DFT results

[r²SCAN] NaCu₄S₃ (space group P4/mmm, No. 123): density of states within about 0.2 eV of the Fermi energy = 0.416 states/eV per atom
[PBE] Au₅Bi (space group R32, No. 155), uniaxial strain ∥ [1-100]: -0.8%: density of states within about 0.2 eV of the Fermi energy = 0.255 states/eV per atom, E_strained − E_unstrained = -0.014 meV atom⁻¹, stress along the uniaxial loading direction (positive for tension) = 0.011 GPa
[r²SCAN] CoRh (space group P-6m2, No. 187): density of states within about 0.2 eV of the Fermi energy = 0.802 states/eV per atom, ⟨v_F⟩ = 4.467 10⁵ m/s, near-E_F spin polarization = -51.60 %, largest atomic spin magnetic moment = 2.123 μB
[PBEsol] AuAg₂Sb₂ (space group Aea2, No. 41): density of states within about 0.2 eV of the Fermi energy = 0.308 states/eV per atom
[PBE] MnRh₆Co (space group P-6m2, No. 187), -3.6% strain along the [1-100] axis, no transverse cell relaxation: density of states within about 0.2 eV of the Fermi energy = 1.378 states/eV per atom, near-E_F spin polarization = -19.59 %, largest atomic spin magnetic moment = 2.840 μB, E_strained − E_unstrained = 23.04 meV atom⁻¹, stress along the uniaxial loading direction (positive for tension) = -15.72 GPa
[rSCAN] orthorhombic NiSi (space group Pnma, No. 62), -3% equibiaxial strain in (001), other strain components zero: density of states within about 0.2 eV of the Fermi energy = 0.268 states/eV per atom
[r²SCAN] antiperovskite Ti₃InC (space group Pm-3m, No. 221): density of states within about 0.2 eV of the Fermi energy = 0.611 states/eV per atom
[revTPSS] W4N3 (space group I4/mmm), at 2 GPa: density of states within about 0.2 eV of the Fermi energy = 0.715 states/eV per atom